First-principles data

When AgPb2Se6 (silver lead selenide) (space group I4/mcm) is calculated with r2SCAN+rVV10, the total magnetic moment per atom is 0.0 Bohr magnetons per atom. When the (001) surface of Ta2SiB2 (space group Pmmn) is calculated with r2SCAN+rVV10, the workfunction is 4.5 eV. When LaCI (space group C2/m) is calculated with vdW-DF-cx, the total magnetic moment per atom is 0.0 Bohr magnetons per atom. When the Dy-Ru-Pt-Sn compound Dy3RuPt2Sn3 (space group P-62m) is calculated with r2SCAN (remark: 4f moments left out), the total magnetic moment per atom is 0.0 Bohr magnetons per atom.